DFT results

Task: estimate the r2SCAN result for an O atom (bonded to 3 In; 2.38 Å from the defect) at interstitial H (charge -1; as a hydroxyl; nearest metals Ga at 2.4 Å, In at 2.7 Å, Ga at 3.0 Å, Ga at 3.3 Å and Ga at 3.4 Å) in a-In–Ga–Zn–O with cation ratio In:Ga:Zn = 1:4:1 (remark: not checked against measurements; a learned potential made the glass; metals trap two of the electrons, and in HSE06 such forms are almost never as stable as charge +1; includes a lasting rearrangement of the glass; without the cell's charged background, about 0.2 eV higher per unit of positive charge; with the core hole its sign may differ).
Answer: initial-state O 1s binding energy relative to the average for oxygen in the defect-free film -0.32 eV and initial-state O 1s core-level binding energy shift relative to the same atom in the defect-free structure 0.46 eV

Task: estimate the r2SCAN + Kubo-Greenwood on PBEsol geometries result for amorphous CoSi (a-CoSi) (melt-quenched, FM starting moments, ions held fixed, spin-resolved conductivities summed) (remark: the same calculation in PBEsol missed its lab check on glasses; spin mixing could raise it; the true value may be far higher, owing to localization; this functional tends to overestimate metals' moments; a learned potential made the glass).
Answer: zero-temperature resistivity 363 micro-ohm cm

Q: What does r2SCAN on PBEsol geometries give for randomly distributed substitutional Mg on Al sites in Al (aluminum) (Fm$\bar{3}$m) (5.8 defects per 100 lattice sites)?
A: The N(E$_F$) is 0.37 states/(eV atom).

Q: What does RPBE//r2SCAN+rVV10 give for the etch step Br2(g) → Br (on 1 Hf and 1 O) + Br (on 2 Hf), with the surface's Hf-O formed, and Hf-O parted (Br2 breaking its Br-Br bond) on clean m-HfO$_2$(001) (lateral cell area of 1.06 nm²) (remark: not checked against measurements; a higher saddle may lie on the way; the saddle covers only a later part of the step; the saddle covers only part of the step; the surface is metastable, as it has a lower form)?
A: The transition-state energy relative to the final state, E$_{TS}$ − E$_{FS}$ is 0.20 eV.

Q: What does HSE06 (partly with r2SCAN force constants) + T-matrix give for the W$_{\mathrm{B}}$ defect in c-boron phosphide (electrically neutral, paramagnetic with 1 unpaired e⁻) (remark: not checked against measurements; leaves out scattering by the defect's spin or reorientation; rough, as its electronic state depends on the k-points; the force constants are rough)?
A: The lowest resonance frequency of phonon scattering from scattering phase shifts, sharp and broad resonances alike is 3.0 THz.

Q: What does PBEsol on r2SCAN geometries give for the recoil ejection of S from the surface of surface obtained by adding 14.3 S atoms per nm² to bare Mo(110) (outermost S coordinated to 1 Mo of the surface, kicked straight out along the normal, lateral cell area 0.84 nm², 0 K) (remark: the same calculation in r2SCAN missed its lab check on differences between elements' cohesive energies)?
A: The ΔE for removal of neutral S to infinity (all atoms frozen) is 5.24 eV.

Q: What does HSE06 on r2SCAN geometries give for an O atom (bonded to 1 In, 1 Ga and 1 Zn; 3.35 Å from the defect) at interstitial H (charge +1; as a hydroxyl; nearest metals In at 2.5 Å, Ga at 2.5 Å, In at 2.6 Å, In at 2.7 Å and Zn at 2.8 Å) in a-In–Ga–Zn–O with cation ratio In:Ga:Zn = 3:1:2 (remark: such values missed their lab check; a learned potential made the glass)?
A: The ¹⁷O NMR quadrupolar coupling parameter C_Q is 4.86 MHz.

Q: What does r2SCAN on HSE06 geometries give for Mg on Hf's site next to Ti on Hf's site in HfZrO4 (Pc) (polar orthorhombic phase, Hf and Zr in alternate (001) planes, charge -1, spin 1/2, about C1 symmetry, nucleus: Zr with 7 O at 2.03 to 2.29 Å, 2.29 Å from the atom with the most spin) (remark: this charge is never the stable one)?
A: The C$_Q$(⁹¹Zr) is -40.6 MHz and the net unpaired spin inside the atomic Voronoi polyhedron is -0.011 electrons.